Computed values

Task: estimate the r²SCAN result for Mn2RhSi in #216.
Answer: interband part of Im ε(ω) at a photon energy of 0.5 eV 38, interband part of Im ε(ω) at a photon energy of 0.75 eV 30, interband part of Im ε(ω) at a photon energy of 1 eV 31, interband part of Im ε(ω) at a photon energy of 1.25 eV 22, interband part of Im ε(ω) at a photon energy of 1.5 eV 19 and interband part of Im ε(ω) at a photon energy of 2 eV 20

Task: estimate the r2SCAN+rVV10 result for Sb5Se in Imm2.
Answer: L* value 92, a* 0.00, colour coordinate b* 1 and C* 1

Task: estimate the r2SCAN shifted to the HSE06 gap + SOC result for Bi2GeO5 in #8.
Answer: direct absorption onset at α = 1 μm⁻¹ 3.10 eV, calculated onset–gap separation (E_onset − E_gap) 0.40 eV, direct absorption onset at α = 10 μm⁻¹ 3.88 eV, absorption coefficient at 589 nm from direct transitions 0.00 per μm and ideal solar cell efficiency η (thickness L = 0.5 μm, direct absorption) 2.9 %

Task: estimate the HSE06 result for Fr(NH3)2NH2 in #20.
Answer: calculated band gap 3.38 eV

Q: What does r²SCAN give for TiCoAl in #194?
A: The density of states at the Fermi energy is 0.12 per eV per atom.

Task: estimate the r²SCAN result for Y6ReO12 in R-3.
Answer: average spin moment m_s per Re site including the moments it induces 1 μB

Task: estimate the r2SCAN+rVV10 result for Pd5RhTe12 in #12.
Answer: number of electrons in occupied 5p states per Te atom 4.1 and normalized first moment of the occupied Te 5p projected density of states about E_F -3.28 eV

Task: estimate the r²SCAN result for Ti3GaAl2 in Cmmm.
Answer: number of electrons in occupied 3p states per Al atom 2.4 and normalized first moment of the occupied Al 3p projected density of states about E_F -3.04 eV